Simulation summary

With r²SCAN+D3(BJ)-ATM, we obtain for Rb2AuCuSe2 [C2/m] (remark: without LO-TO splitting) a highest-frequency Γ mode without LO–TO splitting of 312 cm⁻¹.
With DFT-PBEsol, we obtain for Mg2Hg3S4Se [R3m] (remark: without LO-TO splitting) a highest-frequency Γ mode without LO–TO splitting of 349 cm⁻¹.
Calculations on Fe2Pd4CuPt [Cmmm] (at 12 GPa) with MACE-MPA-0 (machine-learned potential) (remark: without LO-TO splitting) yield a highest-frequency Γ mode without LO–TO splitting of 267 cm⁻¹.
With rVV10, we obtain for Sn2Ge2STe2Se [Pm] (remark: without LO-TO splitting) a highest-frequency Γ mode without LO–TO splitting of 236 cm⁻¹.
With vdW-DF3-opt2, we obtain for La2SSeH2 [P-3m1] (remark: without LO-TO splitting) a highest-frequency Γ mode without LO–TO splitting of 1054 cm⁻¹.
With hybrid DFT (HSE06), we obtain for TaMo5 [Cmmm] (remark: without LO-TO splitting) a highest-frequency Γ mode without LO–TO splitting of 287 cm⁻¹.
Calculations on LiCd2GaS4 [I-42m] (on the lattice of LiZn2GaS4) with DFT (r2SCAN) (remark: without LO-TO splitting) yield a highest-frequency Γ mode without LO–TO splitting of 495 cm⁻¹.
Calculations on CoAg3Zn4 [P4/mmm] with DFT-PBEsol (remark: without LO-TO splitting) yield a highest-frequency Γ mode without LO–TO splitting of 244 cm⁻¹.
Calculations on Ba2CaF6 [Immm] with DFT-PBEsol (remark: without LO-TO splitting) yield a highest-frequency Γ mode without LO–TO splitting of 331 cm⁻¹.
With DFT-PBEsol, we obtain for Ta2Mo3 [R-3m] (remark: without LO-TO splitting) a highest-frequency Γ mode without LO–TO splitting of 243 cm⁻¹.
With DFT-PBEsol, we obtain for Ag2ZnSnSTe3 [Cm] (remark: without LO-TO splitting) a highest-frequency Γ mode without LO–TO splitting of 279 cm⁻¹.
With DFT-PBEsol, we obtain for YAgSeS [P3m1] (remark: without LO-TO splitting) a highest-frequency Γ mode without LO–TO splitting of 324 cm⁻¹.